{"compound": "[SiO2(C9H6NO)(OH)]²⁻ anion in water", "system": "tetrahedral, singlet, ligand bound by 1 phenolic O; ligand, in any protonation state: 8-hydroxyquinolinate", "method": "ωB97M-V/SMD//B3LYP-D4 with 12 explicit outer waters", "summed IAO partial charge of the outer waters [e]": -0.76}
{"compound": "freestanding (011)-oriented monoclinic Hf0.5Zr0.5O2 (P21/c) thin film with a thickness of 8 cation layers", "system": "Hf/Zr in alternate layers, double-sided adsorption, 3 HCl per side, cell area 38 Å²", "method": "r²SCAN+rVV10", "remark": "not checked against measurements", "surface energy σ (mean of both faces, relative to the crystal and free HCl at 0 K) [J m⁻²]": -0.3, "formation energy relative to monoclinic P21/c bulk and gas-phase HCl at 0 K [meV per cation]": -77.7, "ΔE_ads per HCl vs. the bare slab (exothermic if negative) [eV]": -1.684}
{"compound": "a-GaZnO (Ga:Zn = 1:2)", "system": "Ga atom (bonded to 4 O; 3.34 Å from the defect) at an O vacancy holding one H (charge +1; as H on metal; the missing O was bonded to 1 Ga and 3 Zn; nearest metals Zn at 1.8 Å, Zn at 1.9 Å, Zn at 2.8 Å, Ga at 3.0 Å and Zn at 3.2 Å)", "method": "HSE06 on r²SCAN geometries", "remark": "such values missed their lab check; a learned potential made the glass; includes a lasting rearrangement of the glass", "gallium-71 quadrupolar coupling C_Q [MHz]": 14.2}
{"compound": "monoclinic gallium(III) oxide", "system": "selenium replacing oxygen, charge +2, on the O site with 3 Ga at 1.84 to 1.94 Å, atom: Ga with 3 O at 1.80 to 1.84 Å and 1 Se at 2.35 Å, 2.4 Å from the defect", "method": "PBEsol ΔSCF on r²SCAN geometries", "remark": "such values missed their lab check, which had only other elements", "ΔEB(Ga 2p) relative to the same site in the perfect lattice [eV]": 0.90, "Ga 2p core-level binding energy shift relative to the average over Ga sites in the perfect crystal [eV]": 0.97}